Computed values

| crystal | space group | system | theory | remark | highest phonon wavenumber at q = 0 (without LO–TO splitting) [1/cm] | experiment |
|---|---|---|---|---|---|---|
| ZrO₂ | Fm3̄m | on the lattice of CeO2 | PBE | without LO-TO splitting | 398 | unstrained ZrO2 (monoclinic, P21/c): highest zone-centre phonon 757 cm⁻¹ (highest Raman-active mode, Raman spectroscopy) |
| MgAl₂ZrO₆ | P4/mmm | - | SevenNet-0 (machine-learned potential) | without LO-TO splitting | 872 | - |
| CuAu-I ordered InGaAs2 | P-4m2 | +1.6% biaxial strain in the (001) plane, other dimensions held | CHGNet 0.3.0 (machine-learned potential) | without LO-TO splitting | 168 | - |
| Mn₃Co₅ | Im3̄m | - | MEAM (force field) | without LO-TO splitting | 258 | - |